{"formula": "3C-SiC", "case": "Si-vacancy-assisted migration of Si-site Se, path: the lowest for long-range travel, charge +1", "xc": "DD-r2SCAN", "remark": "not checked against measurements", "lowest eigenvalue of the saddle-point elastic dipole tensor relative to the orientation-averaged ground state (positive for lattice expansion) [eV]": 4.4, "ΔP2 (ΔP1 ≤ ΔP2 ≤ ΔP3), principal values of the saddle-point elastic dipole minus the orientation-averaged ground-state dipole, positive = expansive [eV]": 19.1, "maximum eigenvalue of the elastic dipole difference P_saddle − ⟨Pgs⟩, with ⟨ ⟩ the average over orientations (positive = expansive) [eV]": 23.8}